Calculated properties

AbA AbA-stacked WSSe bilayer with the lower layer ordered Se-W-S and the upper layer S-W-Se, from the bottom, compressed along the stacking direction at 4 GPa, stacking written bottom first, anions in caps | LDA (remark: not checked against measurements) | total energy (enthalpy under pressure) referenced to AbA BcB stacking 218.68 meV per unit cell | vertical separation between the closest atomic planes of neighboring layers 3.240 Å